Relaxed structures from a DFT study of an N vacancy near the interface of pseudomorphic Al0.5Ga0.5N on GaN(0001)

They can include metastable forms and reference structures, such as a clean host or a free molecule. Learned potentials proposed many of the starting structures, and made any amorphous part.

A periodic cell (Al40Ga120N159, net moment 1 μB), relaxed in r2SCAN:
319
Lattice="12.7344 0 0 0 11.0283 0 0 0 25.6158" pbc="T T T"
N 0 1.837 0.724
N 3.179 1.835 0.679
N 6.365 1.837 0.727
N 9.546 1.835 0.681
N 1.588 4.591 0.678
N 4.774 4.594 0.726
N 7.954 4.593 0.684
N 11.143 4.594 0.726
N 6.363 7.349 0.683
N 12.73 7.35 0.68
N 3.183 7.352 0.724
N 9.549 7.351 0.73
N 1.591 10.109 0.724
N 4.77 10.107 0.678
N 7.957 10.108 0.729
N 11.139 10.106 0.679
Ga 1.595 0.92 1.347
Ga 4.767 0.914 1.336
Ga 7.961 0.921 1.349
Ga 11.135 0.914 1.335
Ga 0.003 3.677 1.348
Ga 3.176 3.671 1.336
Ga 6.37 3.678 1.35
Ga 9.543 3.671 1.337
Ga 1.585 6.428 1.333
Ga 4.778 6.435 1.348
Ga 7.951 6.429 1.34
Ga 11.146 6.434 1.349
Ga 3.186 9.192 1.347
Ga 6.358 9.186 1.337
Ga 9.554 9.192 1.349
Ga 12.727 9.185 1.335
N 1.593 0.919 3.302
N 4.774 0.918 3.295
N 7.96 0.919 3.303
N 11.14 0.917 3.294
N 0.001 3.677 3.302
N 3.182 3.675 3.294
N 6.369 3.677 3.304
N 9.548 3.675 3.295
N 1.59 6.432 3.292
N 4.777 6.434 3.303
N 7.957 6.432 3.299
N 11.144 6.434 3.303
N 3.185 9.19 3.301
N 6.365 9.188 3.296
N 9.551 9.19 3.303
N 12.732 9.188 3.294
Ga 3.185 1.839 3.932
Ga 6.367 1.837 3.931
Ga 9.551 1.839 3.934
Ga 12.733 1.837 3.929
Ga 1.593 4.596 3.932
Ga 4.775 4.595 3.931
Ga 7.96 4.595 3.937
Ga 11.141 4.595 3.931
Ga 0.001 7.351 3.933
Ga 3.182 7.35 3.93
Ga 6.368 7.353 3.936
Ga 9.55 7.352 3.933
Ga 1.591 10.107 3.929
Ga 4.777 10.109 3.932
Ga 7.958 10.108 3.932
Ga 11.143 10.109 3.932
N 0 1.84 5.886
N 3.188 1.84 5.889
N 6.371 1.839 5.889
N 9.552 1.84 5.89
N 1.594 4.598 5.887
N 4.779 4.597 5.889
N 7.962 4.596 5.894
N 11.143 4.597 5.888
N 0.002 7.351 5.889
N 3.185 7.351 5.888
N 6.37 7.353 5.893
N 9.553 7.353 5.892
N 1.593 10.108 5.886
N 4.779 10.109 5.888
N 7.961 10.11 5.891
N 11.143 10.109 5.887
Ga 1.593 0.919 6.515
Ga 4.78 0.919 6.519
Ga 7.962 0.92 6.526
Ga 11.143 0.918 6.518
Ga 0.002 3.68 6.518
Ga 3.186 3.68 6.519
Ga 6.37 3.677 6.524
Ga 9.554 3.677 6.526
Ga 1.594 6.435 6.526
Ga 4.777 6.435 6.526
Ga 7.962 6.435 6.526
Ga 11.145 6.434 6.527
Ga -0.001 9.189 6.519
Ga 3.187 9.189 6.518
Ga 6.37 9.192 6.525
Ga 9.553 9.191 6.526
N 1.595 0.92 8.472
N 4.784 0.918 8.475
N 7.965 0.921 8.486
N 11.143 0.916 8.472
N 0.005 3.684 8.474
N 3.187 3.684 8.475
N 6.372 3.679 8.484
N 9.557 3.677 8.483
N 1.595 6.437 8.484
N 4.779 6.437 8.486
N 7.963 6.436 8.483
N 11.147 6.435 8.487
N 3.192 9.189 8.475
N 6.372 9.193 8.483
N 9.554 9.192 8.486
N 12.732 9.189 8.473
Ga 3.192 1.843 9.092
Ga 6.372 1.84 9.115
Ga 9.56 1.839 9.118
Ga 12.732 1.842 9.094
Ga 1.596 4.599 9.114
Ga 4.779 4.598 9.116
Ga 7.967 4.598 9.116
Ga 11.148 4.596 9.121
Ga 0.005 7.357 9.121
Ga 3.185 7.355 9.121
Ga 6.373 7.356 9.117
Ga 9.554 7.354 9.12
Ga 1.593 10.104 9.094
Ga 4.779 10.111 9.113
Ga 7.962 10.11 9.119
Ga 11.149 10.112 9.118
N 12.72 1.85 11.041
N 3.208 1.852 11.046
N 1.593 10.089 11.042
N 6.376 1.84 11.076
N 9.564 1.84 11.076
N 1.6 4.598 11.076
N 4.783 4.601 11.077
N 7.971 4.601 11.073
N 11.15 4.597 11.082
N 0.008 7.357 11.08
N 3.186 7.355 11.083
N 6.376 7.361 11.074
N 9.555 7.355 11.08
N 4.78 10.114 11.075
N 7.962 10.109 11.08
N 11.153 10.114 11.077
Ga 1.59 0.918 11.679
Ga 4.78 0.923 11.697
Ga 7.972 0.922 11.701
Ga 11.159 0.922 11.722
Ga 0.009 3.668 11.708
Ga 3.191 3.679 11.697
Ga 6.379 3.682 11.7
Ga 9.559 3.676 11.716
Ga 1.595 6.433 11.721
Ga 4.783 6.442 11.703
Ga 7.963 6.438 11.717
Ga 11.15 6.436 11.707
Ga 0.011 9.198 11.724
Ga 3.18 9.2 11.708
Ga 6.368 9.196 11.719
Ga 9.56 9.196 11.708
N 4.768 0.918 13.684
N 8.007 0.939 13.655
N 11.141 0.906 13.695
N 0.045 3.686 13.666
N 3.18 3.67 13.686
N 6.415 3.704 13.654
N 9.531 3.661 13.686
N 1.57 6.406 13.695
N 7.931 6.426 13.685
N 4.815 6.465 13.657
N 11.18 6.454 13.66
N 3.213 9.219 13.665
N 6.331 9.188 13.691
N 9.59 9.215 13.663
N 12.723 9.183 13.697
Al 3.255 1.878 14.23
Al 9.563 1.84 14.269
Ga 6.402 1.854 14.276
Al 1.603 4.582 14.277
Ga 4.807 4.618 14.277
Al 7.973 4.606 14.265
Ga 11.153 4.598 14.282
Al 0.008 7.347 14.273
Ga 3.191 7.355 14.283
Al 6.371 7.367 14.268
Ga 9.559 7.358 14.28
Al 4.767 10.124 14.275
Ga 7.965 10.115 14.279
Al 11.154 10.112 14.278
Ga 12.732 1.862 14.364
Ga 1.611 10.088 14.364
N 1.725 0.991 14.622
N 9.479 1.817 16.162
N 6.405 1.871 16.23
N 1.587 4.506 16.172
N 4.832 4.624 16.231
N 7.933 4.589 16.16
N 11.163 4.612 16.241
N 3.221 7.349 16.241
N 12.694 7.277 16.166
N 6.325 7.356 16.164
N 9.575 7.369 16.239
N 4.694 10.145 16.171
N 7.973 10.13 16.238
N 11.094 10.074 16.175
N 12.611 1.887 16.328
N 1.573 9.969 16.327
Al 1.419 0.814 16.619
Al 7.943 0.92 16.809
Ga 11.055 0.897 16.848
Ga 4.718 1.02 16.795
Ga 3.248 3.586 16.797
Al 6.389 3.689 16.8
Ga 9.539 3.667 16.81
Al 12.717 3.68 16.838
Ga 1.597 6.393 16.81
Al 4.784 6.436 16.808
Ga 7.944 6.44 16.808
Al 11.131 6.419 16.81
Ga 12.677 9.109 16.848
Al 3.179 9.165 16.837
Ga 6.334 9.215 16.809
Al 9.536 9.187 16.808
N 1.625 0.936 18.574
N 7.981 0.937 18.702
N 0.027 3.707 18.72
N 6.402 3.695 18.693
N 4.808 6.448 18.7
N 11.165 6.447 18.704
N 3.225 9.195 18.719
N 9.569 9.204 18.702
N 4.735 0.905 18.758
N 11.083 0.883 18.798
N 3.155 3.65 18.759
N 9.512 3.652 18.77
N 1.557 6.406 18.767
N 7.919 6.414 18.767
N 6.325 9.174 18.765
N 12.675 9.152 18.797
Ga 0.007 1.831 19.296
Al 3.157 1.823 19.301
Ga 6.365 1.845 19.337
Al 1.588 4.587 19.334
Ga 4.784 4.594 19.336
Al 7.95 4.592 19.338
Ga 11.139 4.596 19.35
Ga 3.188 7.345 19.346
Al 12.722 7.333 19.349
Al 6.356 7.35 19.337
Ga 9.549 7.353 19.343
Ga 1.591 10.115 19.295
Al 4.765 10.109 19.333
Ga 7.955 10.112 19.342
Al 9.53 1.833 19.352
Al 11.119 10.093 19.356
N 3.131 1.807 21.201
N 9.503 1.817 21.238
N 1.556 4.569 21.225
N 7.917 4.573 21.229
N 6.325 7.33 21.228
N 12.695 7.319 21.237
N 4.736 10.09 21.224
N 11.095 10.08 21.242
N 0.029 1.847 21.272
N 6.389 1.854 21.297
N 4.801 4.608 21.296
N 11.165 4.608 21.306
N 3.209 7.364 21.302
N 9.575 7.366 21.303
N 1.615 10.129 21.271
N 7.982 10.124 21.302
Al 1.586 0.915 21.858
Ga 4.753 0.914 21.858
Al 7.953 0.918 21.872
Ga 11.13 0.911 21.859
Al 0.002 3.669 21.856
Ga 3.169 3.659 21.858
Al 6.366 3.676 21.869
Ga 9.533 3.669 21.873
Ga 1.58 6.419 21.871
Al 4.775 6.431 21.869
Ga 7.943 6.426 21.869
Al 11.14 6.43 21.875
Al 3.179 9.193 21.854
Ga 6.349 9.184 21.868
Al 9.545 9.188 21.876
Ga 12.723 9.181 21.858
N 1.623 0.936 23.753
N 4.734 0.898 23.818
N 7.988 0.937 23.765
N 11.105 0.898 23.82
N 3.146 3.65 23.818
N 0.033 3.691 23.753
N 6.399 3.695 23.762
N 9.511 3.654 23.829
N 1.554 6.408 23.827
N 7.919 6.41 23.827
N 4.808 6.45 23.762
N 11.173 6.451 23.766
N 3.213 9.21 23.752
N 6.326 9.168 23.825
N 9.58 9.207 23.767
N 12.698 9.167 23.819
Ga 0.001 1.837 24.388
Al 3.175 1.832 24.396
Ga 6.365 1.838 24.391
Al 9.544 1.833 24.399
Al 1.585 4.587 24.395
Ga 4.775 4.594 24.39
Al 7.951 4.591 24.403
Ga 11.146 4.593 24.39
Al 6.359 7.348 24.401
Al 12.728 7.348 24.398
Ga 3.185 7.354 24.388
Ga 9.551 7.351 24.396
Ga 1.592 10.11 24.388
Al 4.765 10.106 24.395
Ga 7.957 10.109 24.395
Al 11.137 10.105 24.395

A periodic cell (Al40Ga120N159, charge +3), relaxed in HSE06:
319
Lattice="12.7344 0 0 0 11.0283 0 0 0 25.6158" pbc="T T T"
N 0.003 1.84 0.737
N 3.181 1.838 0.694
N 6.367 1.84 0.737
N 9.548 1.837 0.691
N 1.591 4.594 0.693
N 4.776 4.596 0.738
N 7.956 4.595 0.691
N 11.145 4.597 0.735
N 3.185 7.355 0.739
N 6.364 7.352 0.691
N 9.552 7.354 0.732
N 12.733 7.352 0.691
N 1.593 10.113 0.737
N 4.772 10.111 0.692
N 7.96 10.111 0.735
N 11.141 10.109 0.69
Ga 11.137 0.917 1.347
Ga 9.545 3.674 1.345
Ga 1.585 6.43 1.348
Ga 7.954 6.432 1.344
Ga 6.361 9.188 1.347
Ga 12.729 9.188 1.347
Ga 1.597 0.923 1.364
Ga 4.769 0.917 1.351
Ga 7.963 0.923 1.36
Ga 0.005 3.68 1.361
Ga 3.178 3.674 1.351
Ga 6.372 3.68 1.362
Ga 4.78 6.437 1.361
Ga 11.146 6.437 1.357
Ga 3.188 9.196 1.363
Ga 9.555 9.194 1.357
N 1.595 0.922 3.318
N 4.771 0.92 3.31
N 7.959 0.922 3.312
N 11.142 0.92 3.304
N 0.003 3.677 3.315
N 3.181 3.674 3.31
N 6.367 3.677 3.316
N 9.548 3.676 3.301
N 1.589 6.431 3.306
N 4.776 6.433 3.314
N 7.957 6.434 3.301
N 11.144 6.436 3.309
N -0.001 9.191 3.305
N 3.185 9.194 3.316
N 6.363 9.191 3.304
N 9.552 9.192 3.308
Ga -0.001 1.838 3.937
Ga 3.184 1.839 3.945
Ga 6.365 1.838 3.937
Ga 9.551 1.84 3.933
Ga 1.593 4.596 3.941
Ga 4.773 4.595 3.938
Ga 7.96 4.598 3.933
Ga 11.14 4.596 3.93
Ga -0.001 7.353 3.934
Ga 3.182 7.352 3.931
Ga 6.369 7.353 3.934
Ga 9.549 7.353 3.93
Ga 1.59 10.111 3.938
Ga 4.776 10.112 3.941
Ga 7.958 10.109 3.93
Ga 11.142 10.11 3.934
N 0.003 1.837 5.905
N 3.183 1.839 5.915
N 6.363 1.837 5.905
N 9.551 1.84 5.894
N 1.595 4.594 5.907
N 4.771 4.594 5.905
N 7.96 4.597 5.893
N 11.141 4.596 5.892
N -0.001 7.353 5.894
N 3.183 7.354 5.893
N 6.368 7.353 5.894
N 9.55 7.353 5.892
N 1.59 10.114 5.905
N 4.776 10.115 5.907
N 7.96 10.109 5.892
N 11.141 10.11 5.894
Ga 1.592 0.921 6.529
Ga 4.774 0.922 6.529
Ga 7.962 0.917 6.511
Ga 11.139 0.918 6.512
Ga 3.183 3.675 6.53
Ga 6.37 3.679 6.511
Ga 9.551 3.678 6.513
Ga 12.729 3.679 6.512
Ga 1.59 6.438 6.513
Ga 4.775 6.438 6.512
Ga 7.96 6.435 6.514
Ga 11.14 6.434 6.514
Ga 3.182 9.189 6.513
Ga 6.372 9.19 6.512
Ga 9.55 9.189 6.514
Ga 12.729 9.19 6.513
N 1.597 0.923 8.526
N 4.769 0.924 8.523
N 7.962 0.917 8.479
N 11.139 0.917 8.478
N 3.183 3.67 8.524
N 6.372 3.68 8.48
N 9.55 3.676 8.479
N 12.728 3.679 8.481
N 1.59 6.439 8.479
N 4.776 6.439 8.481
N 7.96 6.434 8.479
N 11.14 6.434 8.482
N 3.182 9.186 8.482
N 6.372 9.19 8.477
N 9.55 9.19 8.482
N 12.729 9.19 8.479
Ga 3.184 1.839 9.122
Ga 6.385 1.846 9.085
Ga 9.552 1.841 9.094
Ga 12.715 1.846 9.088
Ga 1.575 4.608 9.084
Ga 4.791 4.607 9.086
Ga 7.966 4.6 9.096
Ga 11.135 4.599 9.099
Ga 3.182 7.349 9.099
Ga 6.374 7.353 9.094
Ga 9.549 7.353 9.1
Ga 12.728 7.353 9.095
Ga 1.586 10.091 9.089
Ga 4.779 10.091 9.084
Ga 7.961 10.108 9.098
Ga 11.139 10.109 9.097
N 6.393 1.848 11.059
N 9.553 1.845 11.064
N 12.705 1.847 11.063
N 1.569 4.617 11.056
N 4.796 4.615 11.06
N 7.965 4.598 11.065
N 11.137 4.595 11.071
N 3.18 7.349 11.075
N 6.378 7.353 11.065
N 9.547 7.352 11.071
N 12.726 7.352 11.066
N 1.581 10.079 11.064
N 4.783 10.08 11.055
N 7.958 10.11 11.072
N 11.141 10.112 11.067
N 3.186 1.841 11.278
Ga 1.498 0.866 11.626
Ga 4.87 0.863 11.625
Ga 3.181 3.788 11.625
Ga 7.981 0.917 11.681
Ga 11.12 0.914 11.693
Ga 6.383 3.686 11.68
Ga 9.548 3.678 11.695
Ga 12.722 3.685 11.684
Ga 7.964 6.431 11.695
Ga 11.135 6.432 11.684
Ga 1.577 6.451 11.694
Ga 4.788 6.456 11.682
Ga 3.184 9.182 11.683
Ga 6.383 9.176 11.694
Ga 9.551 9.187 11.684
Ga 12.711 9.175 11.694
Al 3.189 1.843 13.477
N 1.599 0.923 13.639
N 7.99 0.938 13.649
N 11.169 6.447 13.648
N 4.769 0.893 13.651
N 11.111 0.902 13.675
N 0.032 3.692 13.655
N 3.157 3.686 13.652
N 6.396 3.695 13.652
N 9.52 3.661 13.673
N 1.561 6.416 13.677
N 7.929 6.415 13.673
N 4.806 6.456 13.652
N 3.212 9.212 13.655
N 6.336 9.176 13.675
N 9.579 9.207 13.651
N 12.7 9.171 13.676
Ga 6.379 1.845 14.232
Al 9.549 1.845 14.234
Ga 12.725 1.843 14.239
Al 1.585 4.596 14.226
Ga 4.787 4.604 14.232
Al 7.964 4.599 14.246
Al 12.723 7.346 14.233
Al 6.375 7.353 14.235
Ga 1.587 10.099 14.239
Al 4.775 10.105 14.226
Al 11.134 10.107 14.241
Ga 11.138 4.599 14.259
Ga 3.184 7.352 14.254
Ga 9.552 7.352 14.259
Ga 7.965 10.111 14.252
N 9.515 1.836 16.138
N 1.554 4.575 16.142
N 7.923 4.574 16.15
N 6.351 7.333 16.139
N 12.685 7.318 16.139
N 4.738 10.086 16.141
N 11.104 10.093 16.15
N 0.006 1.855 16.215
N 6.41 1.862 16.212
N 4.818 4.631 16.213
N 11.174 4.605 16.225
N 3.212 7.373 16.227
N 9.579 7.367 16.224
N 1.604 10.1 16.216
N 7.987 10.134 16.224
Al 8.013 0.922 16.793
Ga 11.065 0.908 16.801
Al 6.388 3.691 16.809
Ga 9.541 3.682 16.803
Al 12.722 3.68 16.81
Ga 7.964 6.42 16.803
Al 11.13 6.423 16.797
Ga 1.555 6.482 16.804
Al 4.808 6.49 16.794
Ga 6.406 9.142 16.804
Ga 12.668 9.129 16.802
Al 3.181 9.188 16.81
Al 9.551 9.183 16.796
Al 1.21 0.697 16.936
Ga 5.116 0.713 16.926
Ga 3.176 4.078 16.927
N 1.622 0.935 18.684
N 7.988 0.942 18.681
N 0.031 3.696 18.691
N 6.402 3.697 18.691
N 4.809 6.45 18.682
N 11.175 6.454 18.686
N 3.216 9.206 18.691
N 9.582 9.213 18.685
N 4.744 0.899 18.752
N 11.112 0.902 18.751
N 3.151 3.661 18.752
N 9.518 3.658 18.756
N 1.558 6.411 18.752
N 7.926 6.417 18.755
N 6.331 9.175 18.751
N 12.702 9.173 18.751
Al 3.172 1.832 19.334
Al 9.543 1.841 19.347
Al 7.963 4.6 19.345
Ga 11.138 4.609 19.349
Al 6.368 7.347 19.347
Al 12.717 7.344 19.349
Ga 9.558 7.36 19.345
Ga 7.972 10.114 19.349
Al 11.129 10.104 19.346
Ga 6.409 1.869 19.379
Ga 12.709 1.869 19.378
Al 1.55 4.602 19.37
Ga 4.823 4.616 19.379
Ga 3.192 7.347 19.353
Ga 1.603 10.073 19.379
Al 4.763 10.071 19.371
N 3.147 1.818 21.204
N 9.514 1.817 21.225
N 1.556 4.574 21.234
N 7.922 4.575 21.225
N 6.329 7.333 21.225
N 12.7 7.332 21.226
N 4.738 10.09 21.234
N 11.107 10.09 21.224
N 0.029 1.856 21.302
N 6.395 1.857 21.303
N 4.804 4.613 21.304
N 11.172 4.613 21.295
N 3.213 7.37 21.295
N 9.58 7.371 21.292
N 1.622 10.127 21.302
N 7.987 10.128 21.293
Al 1.597 0.924 21.887
Ga 4.762 0.913 21.89
Al 7.968 0.919 21.888
Ga 11.125 0.909 21.889
Al -0.001 3.684 21.893
Ga 3.171 3.669 21.89
Al 6.378 3.684 21.894
Ga 9.539 3.671 21.884
Ga 1.579 6.432 21.891
Al 4.781 6.442 21.89
Ga 7.949 6.428 21.882
Al 11.145 6.437 21.882
Al 3.189 9.19 21.894
Ga 6.361 9.183 21.888
Al 9.555 9.192 21.881
Ga 12.715 9.182 21.89
N 1.629 0.941 23.765
N 4.739 0.901 23.828
N 7.993 0.94 23.768
N 11.108 0.9 23.83
N 0.035 3.697 23.771
N 3.149 3.655 23.828
N 6.401 3.697 23.772
N 9.516 3.657 23.828
N 1.558 6.414 23.831
N 7.924 6.415 23.827
N 4.809 6.454 23.77
N 11.178 6.455 23.765
N 3.218 9.21 23.771
N 6.332 9.172 23.829
N 9.585 9.212 23.764
N 12.7 9.172 23.83
Ga 0.005 1.842 24.411
Al 3.179 1.836 24.422
Ga 6.373 1.842 24.412
Al 9.546 1.837 24.417
Al 1.587 4.593 24.419
Ga 4.781 4.599 24.412
Al 7.955 4.595 24.416
Ga 11.146 4.601 24.409
Ga 3.189 7.356 24.414
Al 6.363 7.351 24.417
Ga 9.556 7.357 24.405
Al 12.729 7.35 24.417
Ga 1.596 10.114 24.411
Al 4.771 10.107 24.418
Ga 7.965 10.113 24.409
Al 11.137 10.107 24.416

A periodic cell (Al40Ga120N159, charge +2, net moment 1 μB), relaxed in HSE06:
319
Lattice="12.7344 0 0 0 11.0283 0 0 0 25.6158" pbc="T T T"
N 0.002 1.84 0.732
N 3.181 1.838 0.689
N 6.367 1.84 0.732
N 9.548 1.838 0.686
N 1.59 4.594 0.688
N 4.776 4.596 0.732
N 7.956 4.595 0.686
N 11.144 4.597 0.731
N 3.185 7.354 0.733
N 6.364 7.352 0.686
N 9.552 7.354 0.729
N 12.732 7.352 0.687
N 1.593 10.112 0.732
N 4.772 10.11 0.687
N 7.96 10.111 0.731
N 11.14 10.109 0.686
Ga 4.769 0.917 1.344
Ga 11.137 0.917 1.341
Ga 3.178 3.674 1.344
Ga 9.545 3.674 1.34
Ga 1.586 6.431 1.342
Ga 7.953 6.431 1.34
Ga 6.361 9.188 1.341
Ga 12.728 9.188 1.342
Ga 1.596 0.923 1.357
Ga 7.963 0.923 1.355
Ga 0.004 3.68 1.356
Ga 6.371 3.68 1.355
Ga 4.78 6.437 1.355
Ga 11.146 6.437 1.353
Ga 3.188 9.194 1.356
Ga 9.555 9.194 1.353
N 1.593 0.921 3.311
N 4.772 0.919 3.303
N 7.96 0.921 3.308
N 11.141 0.919 3.3
N 0.002 3.678 3.31
N 3.181 3.675 3.303
N 6.368 3.678 3.31
N 9.548 3.676 3.299
N 1.589 6.432 3.301
N 4.776 6.434 3.309
N 7.957 6.433 3.299
N 11.144 6.435 3.307
N 3.185 9.193 3.31
N 6.364 9.191 3.3
N 9.552 9.192 3.307
N 12.732 9.19 3.301
Ga 3.184 1.839 3.939
Ga 6.365 1.838 3.933
Ga 9.551 1.84 3.933
Ga 12.733 1.838 3.934
Ga 1.593 4.596 3.937
Ga 4.773 4.595 3.934
Ga 7.96 4.597 3.933
Ga 11.141 4.596 3.93
Ga 0 7.354 3.934
Ga 3.182 7.352 3.931
Ga 6.368 7.354 3.933
Ga 9.549 7.353 3.93
Ga 1.59 10.11 3.934
Ga 4.776 10.111 3.937
Ga 7.958 10.109 3.93
Ga 11.143 10.111 3.934
N 0.001 1.838 5.898
N 3.183 1.839 5.903
N 6.365 1.838 5.898
N 9.551 1.84 5.894
N 1.593 4.596 5.9
N 4.773 4.595 5.898
N 7.96 4.597 5.893
N 11.142 4.596 5.892
N -0.001 7.353 5.894
N 3.183 7.353 5.893
N 6.368 7.353 5.894
N 9.55 7.353 5.892
N 1.591 10.112 5.898
N 4.776 10.112 5.9
N 7.959 10.11 5.892
N 11.142 10.11 5.894
Ga 1.591 0.92 6.524
Ga 4.775 0.921 6.524
Ga 7.96 0.918 6.516
Ga 11.141 0.919 6.517
Ga 3.184 3.677 6.524
Ga 6.369 3.678 6.515
Ga 9.551 3.677 6.517
Ga 12.731 3.678 6.517
Ga 1.591 6.436 6.517
Ga 4.775 6.436 6.516
Ga 7.96 6.435 6.517
Ga 11.141 6.434 6.518
Ga 3.182 9.19 6.517
Ga 6.37 9.191 6.516
Ga 9.55 9.19 6.518
Ga 12.732 9.191 6.517
N 1.593 0.921 8.502
N 4.773 0.922 8.499
N 7.961 0.918 8.482
N 11.141 0.919 8.481
N 3.184 3.675 8.5
N 6.37 3.679 8.482
N 9.551 3.677 8.481
N 12.731 3.678 8.484
N 1.591 6.437 8.482
N 4.775 6.437 8.483
N 7.96 6.435 8.481
N 11.141 6.434 8.484
N 3.182 9.189 8.485
N 6.37 9.191 8.48
N 9.55 9.191 8.484
N 12.732 9.191 8.482
Ga 3.184 1.84 9.113
Ga 6.376 1.842 9.096
Ga 9.552 1.841 9.101
Ga 12.724 1.841 9.099
Ga 1.584 4.602 9.095
Ga 4.783 4.602 9.096
Ga 7.964 4.599 9.102
Ga 11.138 4.597 9.105
Ga 3.182 7.351 9.105
Ga 6.372 7.354 9.102
Ga 9.549 7.353 9.106
Ga 12.732 7.353 9.103
Ga 1.588 10.101 9.1
Ga 4.778 10.101 9.094
Ga 7.96 10.109 9.105
Ga 11.141 10.11 9.103
N 3.186 1.841 11.137
N 6.378 1.843 11.069
N 9.554 1.842 11.068
N 12.721 1.841 11.074
N 1.583 4.606 11.066
N 4.784 4.605 11.069
N 7.964 4.599 11.068
N 11.139 4.595 11.075
N 3.18 7.351 11.076
N 6.373 7.354 11.069
N 9.548 7.352 11.074
N 12.732 7.353 11.07
N 1.586 10.097 11.075
N 4.78 10.098 11.065
N 7.957 10.109 11.075
N 11.143 10.112 11.07
Ga 1.555 0.899 11.649
Ga 4.815 0.896 11.648
Ga 3.182 3.724 11.649
Ga 7.971 0.918 11.688
Ga 11.13 0.915 11.7
Ga 6.378 3.683 11.685
Ga 9.549 3.677 11.701
Ga 12.728 3.682 11.689
Ga 1.584 6.442 11.7
Ga 4.782 6.446 11.688
Ga 7.96 6.433 11.702
Ga 11.139 6.434 11.691
Ga 3.185 9.187 11.688
Ga 6.374 9.184 11.7
Ga 9.552 9.189 11.691
Ga 12.721 9.183 11.7
N 1.61 0.93 13.659
N 4.763 0.898 13.668
N 7.99 0.938 13.652
N 11.113 0.902 13.679
N 0.032 3.693 13.656
N 3.158 3.678 13.669
N 6.399 3.696 13.652
N 9.521 3.66 13.677
N 1.562 6.415 13.68
N 7.928 6.417 13.677
N 11.171 6.45 13.653
N 4.806 6.455 13.654
N 3.212 9.211 13.656
N 6.335 9.177 13.679
N 9.58 9.208 13.654
N 12.703 9.173 13.679
Al 3.193 1.845 13.834
Al 9.549 1.842 14.247
Al 1.581 4.599 14.242
Al 12.727 7.348 14.246
Al 6.372 7.354 14.248
Al 4.774 10.1 14.242
Ga 12.72 1.847 14.255
Ga 6.387 1.85 14.251
Ga 4.795 4.609 14.251
Al 7.964 4.6 14.252
Ga 11.139 4.6 14.265
Ga 3.185 7.352 14.263
Ga 9.552 7.354 14.266
Ga 1.59 10.094 14.255
Ga 7.964 10.11 14.263
Al 11.136 10.107 14.251
N 9.514 1.827 16.148
N 1.563 4.565 16.148
N 6.337 7.338 16.149
N 12.698 7.322 16.148
N 4.733 10.1 16.148
N 0.018 1.855 16.222
N 6.4 1.862 16.219
N 4.811 4.619 16.219
N 7.924 4.577 16.152
N 11.175 4.607 16.228
N 3.211 7.373 16.229
N 9.579 7.367 16.228
N 1.612 10.115 16.223
N 7.985 10.13 16.228
N 11.107 10.09 16.154
Al 7.987 0.918 16.799
Ga 11.091 0.905 16.806
Al 6.384 3.688 16.805
Ga 9.541 3.677 16.804
Al 12.729 3.68 16.807
Ga 7.956 6.427 16.803
Al 11.138 6.428 16.798
Ga 1.574 6.454 16.807
Al 4.79 6.466 16.799
Al 3.184 9.19 16.807
Ga 6.381 9.169 16.806
Al 9.551 9.186 16.798
Ga 12.69 9.152 16.806
Al 1.374 0.793 16.882
Ga 4.93 0.83 16.864
Ga 3.184 3.859 16.865
N 1.62 0.935 18.693
N 7.988 0.941 18.686
N 0.032 3.695 18.691
N 6.4 3.697 18.689
N 4.808 6.451 18.687
N 11.175 6.453 18.688
N 3.215 9.208 18.691
N 9.582 9.212 18.688
N 4.741 0.901 18.757
N 11.11 0.901 18.756
N 3.151 3.657 18.758
N 9.518 3.658 18.757
N 1.559 6.411 18.756
N 7.925 6.417 18.757
N 6.331 9.174 18.755
N 12.702 9.171 18.756
Al 3.173 1.833 19.337
Al 9.541 1.839 19.342
Al 7.958 4.597 19.34
Ga 11.142 4.605 19.343
Al 6.364 7.349 19.341
Al 12.721 7.344 19.343
Ga 3.192 7.35 19.347
Ga 9.557 7.359 19.341
Ga 7.969 10.114 19.344
Al 11.13 10.104 19.342
Ga 6.395 1.858 19.359
Ga 12.718 1.858 19.363
Al 1.565 4.598 19.354
Ga 4.806 4.611 19.36
Ga 1.599 10.086 19.363
Al 4.766 10.085 19.353
N 3.146 1.818 21.213
N 9.514 1.818 21.224
N 1.556 4.574 21.228
N 7.922 4.575 21.224
N 6.329 7.333 21.224
N 12.699 7.332 21.225
N 4.737 10.091 21.227
N 11.107 10.089 21.224
N 0.029 1.856 21.299
N 6.394 1.856 21.297
N 4.803 4.612 21.297
N 11.172 4.612 21.293
N 3.212 7.37 21.294
N 9.58 7.37 21.292
N 1.621 10.127 21.299
N 7.987 10.128 21.293
Al 1.596 0.923 21.88
Ga 4.762 0.913 21.88
Al 7.965 0.921 21.879
Ga 11.126 0.91 21.88
Al 0.001 3.682 21.882
Ga 3.171 3.669 21.88
Al 6.375 3.682 21.882
Ga 9.539 3.671 21.876
Ga 1.579 6.43 21.88
Al 4.78 6.44 21.88
Ga 7.948 6.428 21.875
Al 11.145 6.437 21.875
Al 3.189 9.192 21.883
Ga 6.358 9.184 21.878
Al 9.554 9.193 21.875
Ga 12.717 9.182 21.88
N 1.627 0.94 23.763
N 4.739 0.901 23.825
N 7.992 0.94 23.764
N 11.108 0.9 23.826
N 0.034 3.697 23.765
N 3.149 3.656 23.825
N 6.401 3.697 23.765
N 9.516 3.657 23.825
N 1.557 6.414 23.826
N 7.923 6.414 23.824
N 4.809 6.454 23.765
N 11.177 6.454 23.762
N 3.217 9.211 23.766
N 6.332 9.172 23.825
N 9.585 9.212 23.762
N 12.7 9.171 23.826
Ga 0.004 1.842 24.403
Al 3.178 1.836 24.412
Ga 6.372 1.842 24.403
Al 9.545 1.837 24.409
Al 1.587 4.593 24.41
Ga 4.78 4.599 24.403
Al 7.955 4.594 24.409
Ga 11.146 4.6 24.401
Al 12.729 7.35 24.409
Ga 3.188 7.355 24.404
Al 6.363 7.35 24.409
Ga 9.555 7.356 24.399
Ga 1.596 10.113 24.403
Al 4.771 10.107 24.41
Ga 7.964 10.113 24.401
Al 11.137 10.107 24.409
